compound & case & method & remark & result \\
\hline
formation of surface-bound C$_6$H$_6$ and H from adsorbed cyclo[CH$_2$CHCHCHCHCH] on Ir(211) & - & harmonic transition-state theory on rev-vdW-DF2 & this method missed its lab check on barriers & log10 of the forward rate constant in s⁻¹ (200 °C) 8.0; log10 of the forward rate constant in s⁻¹ (300 °C) 9.0; log10 of the forward rate constant in s⁻¹ (400 °C) 9.8; log10 of the backward rate constant in s⁻¹ (300 °C, per site at unit coverages) 3.6 \\
dissociation of adsorbed SiH(CH$_3$)$_3$ into adsorbed Si(CH$_3$)$_3$ and H on Cu(111) & - & harmonic transition-state theory on r2SCAN+rVV10//rev-vdW-DF2 & the same calculation in rev-vdW-DF2 missed its lab check on barriers & log10 of the forward rate constant in s⁻¹ (200 °C) 10.5; log10 of the forward rate constant in s⁻¹ (300 °C) 10.8; log10 of the forward rate constant in s⁻¹ (400 °C) 10.9; log10 of the backward rate constant in s⁻¹ (300 °C, per site at unit coverages) 8.2; log10 of the reaction probability per collision from the gas (300 °C) 0.0 \\
reaction of adsorbed SiH$_4$ with adsorbed F to give adsorbed SiH$_3$ and HF on silicon-terminated PtSi(011) (lattice constants b < a < c) & - & harmonic transition-state theory on r2SCAN+rVV10//rev-vdW-DF2 & the same calculation in rev-vdW-DF2 missed its lab check on barriers & log10 of the forward rate constant in s⁻¹ (200 °C, per site at unit coverages) -7.1; log10 of the forward rate constant in s⁻¹ (300 °C, per site at unit coverages) -3.8; log10 of the forward rate constant in s⁻¹ (400 °C, per site at unit coverages) -1.5; log10 of the backward rate constant in s⁻¹ (300 °C, per site at unit coverages) 4.7 \\
reaction H2O* + O* → 2 OH* on Si-terminated C49-TiSi2(021) (axes a < c < b) & - & harmonic transition-state theory on optB88-vdW//rev-vdW-DF2 & the same calculation in rev-vdW-DF2 missed its lab check on barriers & log10 of the forward rate constant in s⁻¹ (200 °C, per site at unit coverages) 11.9; log10 of the forward rate constant in s⁻¹ (300 °C, per site at unit coverages) 11.8; log10 of the forward rate constant in s⁻¹ (400 °C, per site at unit coverages) 11.8; log10 of the backward rate constant in s⁻¹ (300 °C, per site at unit coverages) 5.0 \\
the reaction NH3* → NH2* + H* on Ru(10-11) & - & harmonic transition-state theory on RPBE//rev-vdW-DF2 & - & log10 of the forward rate constant in s⁻¹ (200 °C) 2.3; log10 of the forward rate constant in s⁻¹ (300 °C) 4.0; log10 of the forward rate constant in s⁻¹ (400 °C) 5.2; log10 of the backward rate constant in s⁻¹ (300 °C, per site at unit coverages) 1.8; log10 of the reaction probability per collision from the gas (300 °C) -5.4 \\
SiBrCH$_3$* dissociation to CH$_3$* and SiBr* on the silicon-terminated hexagonal MoSi$_2$(10$\bar{1}$1) surface & - & harmonic transition-state theory on r2SCAN+rVV10//rev-vdW-DF2 & the same calculation in rev-vdW-DF2 missed its lab check on barriers & log10 of the forward rate constant in s⁻¹ (200 °C) 0.2; log10 of the forward rate constant in s⁻¹ (300 °C) 2.4; log10 of the forward rate constant in s⁻¹ (400 °C) 3.9; log10 of the backward rate constant in s⁻¹ (300 °C, per site at unit coverages) -0.1 \\
the reaction Ni(cyclo[C(CHCH3)CHCHCHCH])(EtCp)* → Ni(EtCp)* + cyclo[C(CHCH3)CHCHCHCH]* on Ni/Si-terminated NiSi(111) & - & harmonic transition-state theory on optB88-vdW//rev-vdW-DF2 & the same calculation in rev-vdW-DF2 missed its lab check on barriers; the barrier may be far too high, as the path may not begin at the reactant's lowest pose & log10 of the forward rate constant in s⁻¹ (200 °C) 10.8; log10 of the forward rate constant in s⁻¹ (300 °C) 11.5; log10 of the forward rate constant in s⁻¹ (400 °C) 11.9; log10 of the backward rate constant in s⁻¹ (300 °C, per site at unit coverages) 0.3 \\
CH$_2$* → CH* + H* on Si-terminated CoSi$_2$(111) with 16.1 Si/nm² preadsorbed & lateral cell area: 1.12 nm² & harmonic transition-state theory on r2SCAN+rVV10//rev-vdW-DF2 & the same calculation in rev-vdW-DF2 missed its lab check on clean surfaces' barriers & log10 of the forward rate constant in s⁻¹ (200 °C) -4.5; log10 of the forward rate constant in s⁻¹ (300 °C) -1.4; log10 of the forward rate constant in s⁻¹ (400 °C) 0.8; log10 of the backward rate constant in s⁻¹ (300 °C, per site at unit coverages) 2.4 \\
bond-breaking step that turns adsorbed CHNH into adsorbed HCN plus hydrogen adatom on Al/Ir-terminated IrAl(110) & - & harmonic transition-state theory on optB88-vdW//rev-vdW-DF2 & the same calculation in rev-vdW-DF2 missed its lab check on barriers & log10 of the forward rate constant in s⁻¹ (200 °C) -0.7; log10 of the forward rate constant in s⁻¹ (300 °C) 1.8; log10 of the forward rate constant in s⁻¹ (400 °C) 3.6; log10 of the backward rate constant in s⁻¹ (300 °C, per site at unit coverages) 2.4 \\
loss of one H from SiHOC(CH$_3$)(CHC(CH$_3$)(O))* to form SiOC(CH$_3$)(CHC(CH$_3$)(O))* and H* on molybdenum (110) & - & harmonic transition-state theory on rev-vdW-DF2 & this method missed its lab check on barriers & log10 of the forward rate constant in s⁻¹ (200 °C) 9.9; log10 of the forward rate constant in s⁻¹ (300 °C) 10.4; log10 of the forward rate constant in s⁻¹ (400 °C) 10.8; log10 of the backward rate constant in s⁻¹ (300 °C, per site at unit coverages) 8.5 \\
reaction Ti(CH3CH(CH2)CH3)(N(CH3)2)2Cl* → Ti(CH3C(CH2)CH3)(N(CH3)2)2Cl* + H* on Al-terminated Al3Ti(110) & - & harmonic transition-state theory on rev-vdW-DF2 & this method missed its lab check on barriers; further bonds break past the saddle & log10 of the forward rate constant in s⁻¹ (200 °C) 2.9; log10 of the forward rate constant in s⁻¹ (300 °C) 4.8; log10 of the forward rate constant in s⁻¹ (400 °C) 6.2; log10 of the backward rate constant in s⁻¹ (300 °C, per site at unit coverages) 6.8 \\
reaction TiNBr* + H* → TiN* + HBr* on N/Ti-terminated TiN(100) & - & harmonic transition-state theory on r2SCAN+rVV10//rev-vdW-DF2 & the same calculation in rev-vdW-DF2 missed its lab check on barriers; freeing the products takes more than this barrier; only an estimate, as no saddle converged; a reactant or product has no intact minimum & log10 of the forward rate constant in s⁻¹ (200 °C, per site at unit coverages) -13.6; log10 of the forward rate constant in s⁻¹ (300 °C, per site at unit coverages) -9.0; log10 of the forward rate constant in s⁻¹ (400 °C, per site at unit coverages) -5.8 \\